Computed values

[ωB97X-D3(BJ)] pre-reactive complex for gas-phase ligand exchange between Sn(C2H5)Cl3 and Zn(C2H5)2 to form Sn(C2H5)2Cl2 and Zn(C2H5)Cl, singlet: r_Zn–Cl (bond formed during the reaction) = 3.02 angstrom, Zn-Cl Mayer bond order (bond formed by the reaction) = 0.09